Calculated properties

BaAsBS4 in C2/m
functional: r2SCAN
average volume per atom: 25.7 A^3/atom

Sr2AsBr in #166, constrained to the Sr2AsCl lattice
functional: LDA
remark: doubtful
electron band mass: 0.40 m_0

C6H9BF3NO in #14
functional: vdW-DF-C09
theoretical energy band gap: 3.49 eV

Ca2BiInS5 (calcium bismuth indium sulfide) in #36
functional: M08-HX
theoretical minimum vertical band gap: 5.195 eV

C4H12Br4FeAs in F-43m
functional: HSE06+D3
net magnetic moment μ: 0.23 Bohr magnetons per atom

intermetallic Zr3In2Ga in #123, uniaxial strain ∥ [100]: -2.25%
functional: PET-OMat-S (machine-learned potential)
E_strained − E_unstrained: 4.159 meV/atom
longitudinal stress in uniaxial tension (+) or compression (−): -2.896 GPa

ScY2GaN4 (scandium yttrium gallium nitride) in #65, constrained to the ScIn2GaN4 lattice
functional: WC
theoretical minimum vertical band gap: 0.212 eV

NaCdAsO4 in #82, constrained to the NaZnAsO4 lattice
functional: MVS
theoretical energy band gap: 3.37 eV